Calculated properties

| crystal | space group | system | functional | ⟨d<sub>NN</sub>⟩ [Å] | extent of the slab's atomic coordinates along the surface normal [Å] | shortest interatomic contact [Å] |
|---|---|---|---|---|---|---|
| LaPd<sub>2</sub>Ge<sub>2</sub> | I4/mmm, tetragonal | (100) face, 4.3 Å film | GGA-PBEsol | 2.550 | 2.637 | 2.473 |
| ordered Hf<sub>0.5</sub>Zr<sub>0.5</sub>O<sub>2</sub> | I4<sub>1</sub>/a, tetragonal | (110) face, 5.4 Å film | GGA-PBEsol | 2.054 | 4.633 | 1.958 |